According to PBE0-D3(BJ)//ωB97X-D3(BJ), the homogeneous gas-phase protolytic reaction between TaF5 and HCOOH producing Ta(HCOO)F4 and HF (remark: the same calculation in ωB97M-V missed its lab check on activation energies; the saddle lies below the separated products) has a H(TS) − H(separated reactants) at 298 K on the singlet (S = 0) surface of -6.3 kJ mol⁻¹.

At the ωB97M-V//PBE0-D3(BJ) level, the gas-phase reaction AlEt3 + H2S → AlEt2(SH) + C2H6 (remark: not checked against measurements; the barrier from the reactants' complex may be much higher) shows a single-step enthalpy of the transition state relative to separated reactants at 298 K of 12.5 kJ mol⁻¹, a Δ‡G (one step, 298 K, 1 bar, from separated reactants) of 61 kJ mol⁻¹, a Δ‡G (one step, 500 K, 1 bar, from separated reactants) of 93 kJ mol⁻¹ and a Δ‡G (one step, 700 K, 1 bar, from separated reactants) of 124 kJ mol⁻¹.

At the CCSD(T)//PBE0-D3(BJ) level, the gas-phase reaction GaH2Br → GaH + HBr (remark: not checked against measurements) shows a single-step barrier height in enthalpy at 298 K of 210.1 kJ mol⁻¹.

At the PBE0-D3(BJ) level, the gas-phase reaction Hf(NHEt)(NMe2)3 → HfH(NMe2)3 + HN=CHMe (remark: not checked against measurements; the saddle lies below the separated products) shows a single-step barrier height in enthalpy at 298 K of 163.2 kJ mol⁻¹ and a single-step entropy of activation, ΔS‡, at 298 K and 1 bar of -26 J/(mol K).